PBE+D3(BJ) gives Ag5CuSb2 (Pm) an electronic density of states near the Fermi level (within about 0.2 eV) of 0.244 states/eV per atom.
LDA gives MoAsF (R3m) (+0.75% uniaxial strain along [1-100]) a calculated minimum direct energy gap of 1.369 eV.
GGA-PBEsol gives Y2ScInN4 (Cm) (+1% biaxial strain in the (001) plane) a lowest zone-center optical phonon frequency (negative if imaginary) of 98.77 1/cm.
GGA-PBE predicts that monoclinic HfO2 (P21/c) (+2.4% uniaxial strain along [010], other dimensions held) has a CBM effective mass of 1.32 m₀.